Calculated properties

Q: What does r2SCAN meta-GGA give for tantalum tetraiodide (TaI4) [P4/mcc]?
A: The ΔE_f is -0.55 eV atom⁻¹.

Q: What does GGA-PBE give for AlInSb2 [P3m1] (remark: doubtful: it includes the strain energy of another functional's geometry)?
A: The ΔE_f is 0.05 eV atom⁻¹.

Q: What does optB88-vdW give for Pd3Nb2Te8 [Pbam]?
A: The ΔE_f is -0.41 eV atom⁻¹.

Task: estimate the r2SCAN meta-GGA result for Ba2SO [P4/mmm].
Answer: ΔE_f -2.39 eV atom⁻¹

Q: What does PBE+U give for CuInMn2O6 [C2/c]?
A: The ΔE_f is -1.66 eV atom⁻¹.

Task: estimate the PET-OMAD-S+D3(BJ) (machine-learned potential) result for CdZnSe2 [Pmc21].
Answer: ΔE_f -0.53 eV atom⁻¹

Task: estimate the MACE-MPA-0 (machine-learned potential) result for InAlPAs [Pm].
Answer: ΔE_f -0.38 eV atom⁻¹

Task: estimate the r2SCAN meta-GGA result for Na6GeO [P-6m2] (remark: doubtful: it includes the strain energy of another functional's geometry).
Answer: ΔE_f -0.31 eV atom⁻¹